Q: What does TASK give for a-Hf<sub>0.5</sub>Zr<sub>0.5</sub>O<sub>2</sub>/a-SiO<sub>2</sub> interface with a nearby oxygen vacancy (within a-Hf<sub>0.5</sub>Zr<sub>0.5</sub>O<sub>2</sub>, 5.6 Å beyond interface 1, first shell of 3 Zr) (remark: one site in one model; the glass itself may hold the carrier; not converged with the cell's size; the same calculation in HSE06 missed its lab check)?
A: The transition level above valence band of amorphous Hf0.5Zr0.5O2 (0/-1) is 4.12 eV and the transition level above valence band of amorphous Hf0.5Zr0.5O2 (-1/-2) is 4.33 eV.